Computed values

aqueous [Cu(CH₂N₅)₂(H₂O)₃] complex, square pyramidal, doublet, ligand bound by 2 ring N; ligand, in any protonation state: 5-aminotetrazolate; ωB97M-V/SMD//B3LYP-D4 with no outer waters; q_IAO(Cu): 1.39 e; mean intrinsic atomic orbital charge per 5-aminotetrazolate ligand: -0.75 e; average intrinsic atomic orbital (IAO) charge per coordinated water molecule: 0.04 e; maximum hydrogen IAO charge: 0.424 e; Cu spin population: 0.74
aqueous [Cu(CHN₄)(H₂O)₂] complex, T-shaped, singlet, ligand bound by 1 ring N; ligand, in any protonation state: tetrazolate; ωB97M-V/SMD//B3LYP-D4 with no outer waters (remark: a structure keeps a stray imaginary mode); q_IAO(Cu): 0.71 e; intrinsic atomic orbital charge on the tetrazolate ligand: -0.79 e; average intrinsic atomic orbital (IAO) charge per coordinated water molecule: 0.04 e; maximum hydrogen IAO charge: 0.444 e